Computed values

cubic ZrCaO₃ by DFT-LDA => CBM effective mass 0.50 mₑ
In3GaSe2S2 (P3m1) by PBE+D3(BJ) => CBM effective mass 0.11 mₑ
TiSi₃C₄ (P3m1, #156) by GFN1-xTB (tight binding) => CBM effective mass 1.14 mₑ
Ba3Sn2O7 (I4/mmm) by DFT (PBE) => CBM effective mass 0.35 mₑ
CdCaS₂O₈ (Amm2, #38), +2.4% uniaxial strain along [100], other dimensions held by DFT-LDA => CBM effective mass 0.53 mₑ
ordered WS₁.₇₅Se₀.₂₅ (P3m1, #156), -1% biaxial strain in the (0001) plane by GFN1-xTB (tight binding) => CBM effective mass 1.01 mₑ
Sn2SiGeO8 (Immm), -2.25% biaxial strain in the (001) plane by DFT (PBEsol) => CBM effective mass 0.26 mₑ
BiSbTe₃, ultrathin sheet, -3% biaxial strain in its plane by PBE+D3 => CBM effective mass 0.11 mₑ
ordered Hf₀.₂₅Zr₀.₇₅O₂ (Amm2, #38), -1.5% biaxial strain in the (001) plane by DFT (PBEsol) => CBM effective mass 0.86 mₑ
HfSi₃O₈ (P2, #3), -1.5% biaxial strain in the (001) plane by DFT (PBE) => CBM effective mass 0.90 mₑ
NbKCl₆ (F4̄3m, #216) by MS2 (remark: doubtful) => CBM effective mass 1.66 mₑ
ordered Ge₀.₁₂₅Si₀.₈₇₅C (R3m, #160), -3% uniaxial strain along [0001] by DFT (PBE) => CBM effective mass 0.42 mₑ